Within DFT-r2SCAN, Al2ZnLa2 (#12) is found to have a n(La 5d) per atom summed over filled states of 2.3, a La 5d-band center vs. E_F (occupied states) of -1.60 eV, a n(La 4f) per atom summed over filled states of 0.1, a La 4f-band center vs. E_F (occupied states) of -1.02 eV, a n(Zn 3d) per atom summed over filled states of 9.9 and a Zn 3d-band center vs. E_F (occupied states) of -7.16 eV. Au2AgSr6N (#14) was studied in DFT-r2SCAN, where its n(Ag 4d) per atom summed over filled states equals 9.9, its Ag 4d-band center vs. E_F (occupied states) equals -5.13 eV, its n(Au 5d) per atom summed over filled states equals 9.9, its Au 5d-band center vs. E_F (occupied states) equals -4.55 eV, its n(N 2p) per atom summed over filled states equals 4.9 and its N 2p-band center vs. E_F (occupied states) equals -2.05 eV. Within DFT-r2SCAN, RaSO4 (Pnma) is found to have a n(S 3p) per atom summed over filled states of 1.2, an occupied S 3p band center relative to the valence band maximum of -5.62 eV, a n(O 2p) per atom summed over filled states of 5.0 and an occupied O 2p band center relative to the valence band maximum of -2.44 eV. Au3CuY4 (#25) was studied in DFT-r2SCAN, where its n(Y 4d) per atom summed over filled states equals 2.1, its Y 4d-band center vs. E_F (occupied states) equals -2.23 eV, its n(Cu 3d) per atom summed over filled states equals 9.7, its Cu 3d-band center vs. E_F (occupied states) equals -3.17 eV, its n(Au 5d) per atom summed over filled states equals 9.5 and its Au 5d-band center vs. E_F (occupied states) equals -5.27 eV. Fr4Sb2S5 (#8) was studied in r2SCAN+rVV10, where its n(Sb 5s) per atom summed over filled states equals 1.7, its occupied Sb 5s band center relative to the valence band maximum equals -8.42 eV, its n(Sb 5p) per atom summed over filled states equals 2.7, its n(S 3p) per atom summed over filled states equals 4.9 and its occupied S 3p band center relative to the valence band maximum equals -1.38 eV. Within DFT-r2SCAN, SnNi5Si (#123) is found to have a n(Si 3p) per atom summed over filled states of 3.2 and a Si 3p-band center vs. E_F (occupied states) of -4.27 eV. Within DFT-r2SCAN, HfTe3O8 (#206) is found to have a n(Hf 5d) per atom summed over filled states of 1.7, an occupied Hf 5d band center relative to the valence band maximum of -3.38 eV, a n(Te 5s) per atom summed over filled states of 1.4, an occupied Te 5s band center relative to the valence band maximum of -7.77 eV, a n(Te 5p) per atom summed over filled states of 1.9 and an occupied Te 5p band center relative to the valence band maximum of -3.90 eV. Within DFT-r2SCAN, Ga2Rh3Y (#191) is found to have a n(Ga 4p) per atom summed over filled states of 2.1 and a Ga 4p-band center vs. E_F (occupied states) of -3.38 eV. Within r2SCAN+U, Pu2HgLiO8 (#65) is found to have a n(Hg 5d) per atom summed over filled states of 9.7, an occupied Hg 5d band center relative to the valence band maximum of -5.43 eV, a n(Pu 6d) per atom summed over filled states of 1.5, an occupied Pu 6d band center relative to the valence band maximum of -3.72 eV, a n(Pu 5f) per atom summed over filled states of 4.8 and an occupied Pu 5f band center relative to the valence band maximum of -2.16 eV. Within DFT-r2SCAN, MgPb2Cs3F9 (#164) is found to have a n(Cs 5p) per atom summed over filled states of 5.9, an occupied Cs 5p band center relative to the valence band maximum of -6.49 eV, a n(Pb 6s) per atom summed over filled states of 1.9, an occupied Pb 6s band center relative to the valence band maximum of -4.81 eV, a n(Pb 6p) per atom summed over filled states of 0.7 and an occupied Pb 6p band center relative to the valence band maximum of -3.94 eV. Within DFT-r2SCAN, ZnH4C4O4 (C2/c) is found to have a n(Zn 3d) per atom summed over filled states of 9.9, an occupied Zn 3d band center relative to the valence band maximum of -3.77 eV, a n(H 1s) per atom summed over filled states of 0.7, an occupied H 1s band center relative to the valence band maximum of -4.18 eV, a n(C 2p) per atom summed over filled states of 2.5 and an occupied C 2p band center relative to the valence band maximum of -4.51 eV. Within DFT-r2SCAN, RuInSr2O6 (#12) is found to have a n(In 5s) per atom summed over filled states of 0.5, an occupied In 5s band center relative to the valence band maximum of -6.26 eV, a n(In 5p) per atom summed over filled states of 0.7, an occupied In 5p band center relative to the valence band maximum of -4.13 eV, a n(Ru 4d) per atom summed over filled states of 5.5 and an occupied Ru 4d band center relative to the valence band maximum of -4.18 eV. Within r2SCAN+rVV10, CsCuHfTeSe2 (P21/m) is found to have a n(Cs 5p) per atom summed over filled states of 6.0, an occupied Cs 5p band center relative to the valence band maximum of -9.27 eV, a n(Cu 3d) per atom summed over filled states of 9.8, an occupied Cu 3d band center relative to the valence band maximum of -2.31 eV, a n(Hf 5d) per atom summed over filled states of 2.7 and a n(Te 5s) per atom summed over filled states of 1.8. Within DFT-r2SCAN, GaRh5Mg2Si2 (#127) is found to have a n(Rh 4d) per atom summed over filled states of 8.6, a Rh 4d-band center vs. E_F (occupied states) of -2.98 eV, a n(Ga 4s) per atom summed over filled states of 1.2, a Ga 4s-band center vs. E_F (occupied states) of -7.41 eV, a n(Ga 4p) per atom summed over filled states of 2.2 and a Ga 4p-band center vs. E_F (occupied states) of -3.72 eV. Ag2NiLa6 (#14) was studied in DFT-r2SCAN, where its n(Ag 4d) per atom summed over filled states equals 9.7 and its Ag 4d-band center vs. E_F (occupied states) equals -5.27 eV. In4Mg2Ba3 (#12) was studied in DFT-r2SCAN, where its n(Ba 5p) per atom summed over filled states equals 6.0, its Ba 5p-band center vs. E_F (occupied states) equals -13.90 eV, its n(In 5s) per atom summed over filled states equals 1.5, its In 5s-band center vs. E_F (occupied states) equals -5.19 eV, its n(In 5p) per atom summed over filled states equals 3.0 and its In 5p-band center vs. E_F (occupied states) equals -1.29 eV. CuPt3Sc4 (#166) was studied in DFT-r2SCAN, where its n(Sc 3d) per atom summed over filled states equals 1.8, its Sc 3d-band center vs. E_F (occupied states) equals -2.83 eV, its n(Pt 5d) per atom summed over filled states equals 9.0, its Pt 5d-band center vs. E_F (occupied states) equals -3.94 eV, its n(Cu 3d) per atom summed over filled states equals 9.7 and its Cu 3d-band center vs. E_F (occupied states) equals -3.25 eV. Ra2Yb(BO3)2 (C2/m) was studied in DFT-r2SCAN, where its n(O 2p) per atom summed over filled states equals 5.0 and its O 2p-band center vs. E_F (occupied states) equals -6.87 eV. ZnCoO5P (#2) was studied in r2SCAN+U, where its n(O 2p) per atom summed over filled states equals 5.1 and its occupied O 2p band center relative to the valence band maximum equals -3.34 eV. Within DFT-r2SCAN, SrPoO3 (#14) is found to have a n(Po 6p) per atom summed over filled states of 1.9, an occupied Po 6p band center relative to the valence band maximum of -3.74 eV, a n(O 2p) per atom summed over filled states of 5.1 and an occupied O 2p band center relative to the valence band maximum of -1.87 eV. Within DFT-r2SCAN, GaZn2RhCa (#44) is found to have a n(Rh 4d) per atom summed over filled states of 8.7, a Rh 4d-band center vs. E_F (occupied states) of -2.27 eV, a n(Zn 3d) per atom summed over filled states of 10, a Zn 3d-band center vs. E_F (occupied states) of -7.53 eV, a n(Ga 4s) per atom summed over filled states of 1.5 and a Ga 4s-band center vs. E_F (occupied states) of -6.69 eV. Fe2BaAs2 (#139) was studied in DFT-r2SCAN, where its n(As 4p) per atom summed over filled states equals 4.4 and its As 4p-band center vs. E_F (occupied states) equals -3.26 eV. C6H18N8O6S2 (#2) was studied in r2SCAN+rVV10, where its n(N 2p) per atom summed over filled states equals 3.8, its occupied N 2p band center relative to the valence band maximum equals -5.63 eV, its n(S 3p) per atom summed over filled states equals 4.4 and its occupied S 3p band center relative to the valence band maximum equals -1.02 eV. Within r2SCAN+U, FeOF (#14) is found to have a n(Fe 3d) per atom summed over filled states of 5.6, an occupied Fe 3d band center relative to the valence band maximum of -5.38 eV, a n(O 2p) per atom summed over filled states of 5.1, an occupied O 2p band center relative to the valence band maximum of -2.36 eV, a n(F 2p) per atom summed over filled states of 5.7 and an occupied F 2p band center relative to the valence band maximum of -4.18 eV.